Calculations on an Al atom (bonded to 4 O at 1.71 to 1.89 Å; 1.7 Å from the defect's centre; 2.0 Å into the amorphous Al2O3 from the interface) at an O dangling bond (backed by two Al) (charge -1; 1.3 Å into the amorphous Al2O3 from the interface) in a stack of a-Al2O3 on monolayer WSe2 with HSE06 ΔSCF on HSE06+D3(BJ) geometries (remark: atoms' shifts narrowly missed their lab check; one small model of the interface; the frozen core made Al's shifts 12% off in test molecules) yield a ΔBE(Al 2p) vs. the interior mean of defect-free amorphous Al2O3 of -0.68 eV.
With HSE06 ΔSCF on r²SCAN geometries, we obtain for the vacancy-vacancy pair (VAl–VO) in rhombohedral perovskite LaAlO3 (charge -3, atom: Al with 5 O at 1.91 to 1.92 Å, 1.9 Å from the defect) (remark: such values missed their lab check, which had only other elements) a binding-energy shift of the Al 2p photoemission peak from its position in the defect-free material of -1.12 eV.
Calculations on an Al atom (bonded to 5 O at 1.81 to 1.94 Å; bonded to the added O; 2.6 Å into the amorphous Al2O3 from the electrode's outer plane) at interstitial O (1.1 Å outside the electrode's outer plane) in a stack of amorphous Al2O3 between Mo(110) electrodes with 6.2 more O per nm² with PBEsol ΔSCF on r²SCAN geometries (remark: atoms' shifts narrowly missed their lab check; one small model of the interface; the stack has a lower, rebuilt form; the shift's zero is unsure by a few tenths of an eV; the frozen core made Al's shifts 12% off in test molecules) yield an Al 2p core-level shift relative to the mean binding energy 3 to 5.5 Å from the metal in defect-free amorphous Al2O3 of -0.23 eV, an Al 2p initial-state BE shift relative to the average for atoms between 3 and 5.5 Å from the metal in pristine amorphous Al2O3 of 0.22 eV and a final-state (screening) contribution to the Al 2p binding-energy shift with respect to the mean peak position 3–5.5 Å from the metal in amorphous Al2O3 without the defect of -0.45 eV.
Calculations on an Al atom (bonded to 3 N at 1.87 to 1.89 Å and 1 S at 2.24 Å; bonded to the added S; 1.7 Å into the Al0.25Ga0.75N from the interface at the N face (000-1) of Al0.25Ga0.75N) at an N dangling bond (backed by two Ga and one Al) with S in place of the N (charge 0; 0.6 Å into the Al0.25Ga0.75N from the interface at the N face (000-1) of Al0.25Ga0.75N) in a stack of Al2O3 on Al0.25Ga0.75N(0001) with PBEsol ΔSCF on HSE06 geometries (remark: atoms' shifts narrowly missed their lab check; one small model of the interface; the glass has partly ordered; the frozen core made Al's shifts 12% off in test molecules) yield a ΔEB(Al 2p) with respect to the mean EB inside the Al0.25Ga0.75N without the defect of 0.18 eV, an Al 2p core-level shift in the initial-state approximation, relative to the average for atoms inside the Al0.25Ga0.75N in the absence of the defect of 0.20 eV and a screening part of ΔBE(Al 2p) vs. avg. BE inside defect-free Al0.25Ga0.75N of -0.02 eV.
With HSE06 ΔSCF, we obtain for an Al atom (bonded to 1 H at 1.63 Å and 3 O at 1.71 to 1.74 Å; bonded to the added H; 2.3 Å into the amorphous Al2O3 from the interface) at an O vacancy with added 2 H (charge 0; 2.2 Å into the amorphous Al2O3 from the interface) in a stack of a-Al2O3 on a-SiO2 (remark: atoms' shifts narrowly missed their lab check; one small model of the interface; the frozen core made Al's shifts 12% off in test molecules) an Al 2p BE shift vs. the same atom without the defect of 0.13 eV.
With PBEsol ΔSCF on HSE06 geometries, we obtain for an Al atom (bonded to 4 O at 1.74 to 1.81 Å; 2.2 Å from the defect's centre; 0.2 Å into the amorphous InGa3Zn2O8 from the interface) at an O vacancy (charge +2; 0.2 Å into the amorphous InGa3Zn2O8 from the interface) in a stack of a-Al2O3 on a-InGa3Zn2O8 (remark: atoms' shifts narrowly missed their lab check; one small model of the interface; includes a wider rearrangement of the stack; the frozen core made Al's shifts 12% off in test molecules) an Al 2p BE shift vs. the same atom without the defect of 0.26 eV, an initial-state term of ΔEB(Al 2p) relative to the same atom in the defect-free model of 0.22 eV and a core-hole screening contribution to the Al 2p shift with respect to the same atom in the absence of the defect of 0.04 eV.
Calculations on an Al atom (bonded to 5 O at 1.81 to 2.00 Å; 2.7 Å from the defect's centre; 0.2 Å into the amorphous Al2O3 from the interface) at an O vacancy (charge +2; 0.5 Å into the amorphous HfO2 from the interface) in a stack of a-HfO2 on a-Al2O3 with r²SCAN ΔSCF on HSE06 geometries (remark: atoms' shifts narrowly missed their lab check; one small model of the interface; includes a wider rearrangement of the stack; atoms move off their sites; the frozen core made Al's shifts 12% off in test molecules) yield a ΔBE(Al 2p) vs. the interior mean of defect-free amorphous Al2O3 of 0.74 eV.
Calculations on an Al atom (bonded to 4 O at 1.77 to 1.96 Å and 1 F at 1.78 Å; bonded to the added F; 3.3 Å into the amorphous Al2O3 from the other interface) at an O vacancy with added 2 F (charge 0; 5.6 Å into the amorphous Al2O3 from the interface) in a stack of a-Al2O3 on a-InGaZnO4 with HSE06 ΔSCF (remark: atoms' shifts narrowly missed their lab check; one small model of the interface; the frozen core made Al's shifts 12% off in test molecules) yield an Al 2p BE shift vs. the same atom without the defect of 0.50 eV.